DFT results

## silicon (Si), point defect Cr_Si, charge 0, spin 1, about Td symmetry, nucleus: Cr with 4 Si at 2.44 to 2.45 Å, part of the defect and with the most spin
DD-PBE0 on HSE06 geometries results
remark: transition-metal guests' couplings missed their lab check; may be spin-contaminated; the orbital term is left out, and may be large
isotropic ⁵³Cr hyperfine coupling a: 9.13 MHz
axial ⁵³Cr hyperfine coupling b (A∥ = a + 2b): 0.00 MHz

## 4H-silicon carbide (space group No. 186), point defect Cr_Si, 4H polytype, charge -1, spin 3/2, on the quasi-cubic site of Si, about Cs symmetry, nucleus: Cr with 4 C at 2.00 to 2.03 Å, part of the defect and with the most spin
DD-PBE0 on HSE06 geometries results
remark: transition-metal guests' couplings missed their lab check; the orbital term is left out, and may be large
isotropic ⁵³Cr hyperfine coupling a: 15.5 MHz
axial ⁵³Cr hyperfine coupling b (A∥ = a + 2b): -4.41 MHz

## quartz (silica) (space group No. 154), point defect Cr_Si, charge -2, spin 2, about C2 symmetry, nucleus: Cr with 4 O at 1.97 to 1.98 Å, part of the defect and with the most spin
hybrid DFT (HSE06) results
remark: transition-metal guests' couplings missed their lab check; the orbital term is left out, and may be large
isotropic ⁵³Cr hyperfine coupling a: 21.6 MHz
axial ⁵³Cr hyperfine coupling b (A∥ = a + 2b): -5.00 MHz

## cubic indium oxide, point defect Cr_In, charge +1, spin 1, on the In site with 6 O at a mean 2.19 Å, about C2 symmetry, nucleus: Cr with 6 O at 1.90 to 2.12 Å, part of the defect and with the most spin
PBEsol on HSE06 geometries results
remark: transition-metal guests' couplings missed their lab check; the orbital term is left out, and may be large
isotropic ⁵³Cr hyperfine coupling a: 26.2 MHz
axial ⁵³Cr hyperfine coupling b (A∥ = a + 2b): -6.72 MHz